First-principles data

crystal; symmetry; theory; result
NaTl-type LiZn (100); -; r2SCAN meta-GGA; work function 3.3 eV
Sn3SiO5; P21; HSE06 hybrid DFT; "calculated minimum direct band gap 2.60 eV; calculated Eg^SOC 2.30 eV; crystal density 5.25 g/cm³; energy relative to competing phases 105 meV/atom"
Ba2GeSe4; P21/m; r2SCAN+rVV10; "crystal density 5.13 g/cm³; energy relative to competing phases -47 meV/atom; cohesive energy (E_coh) 4.36 eV/atom"
MgZr2N; R-3m, no. 166; r2SCAN meta-GGA; "modulus of rigidity (G) 42 GPa; Young's modulus of elasticity 109 GPa"